Calculated properties

Cu Σ5(310) GB with Hf
functional: PBE
boundary energy: -0.244 J/m²
segregation energy: -1.47 eV per solute
embrittling potency: -1.34 eV per solute
segregation energy of the least bound solute: -1.47 eV

Pd4PbBi2P (Imm2)
functional: r²SCAN
formation energy: -0.33 eV per atom

Pt5Cu3Zn2 (R-3m), neutral Zn vacancy, Zn-rich
functional: r²SCAN
formation energy: 2.53 eV

Cr2Si2Th (#139)
functional: PBE
magnetic moment: 0.00 μB per atom